First-principles data

6-cation-layer (10-11) free-standing slab of La2O3 in the hexagonal P-3m1 phase, hkl for a 3.9 × 3.9 × 6.1 Å cell, 2×1 in-plane cell, +3 H2O per face per 55 Å² by r2SCAN on r2SCAN+rVV10 geometries (remark: not checked against measurements) => relative energy vs. bulk hexagonal P-3m1 phase and free H2O at 0 K -116.2 meV per cation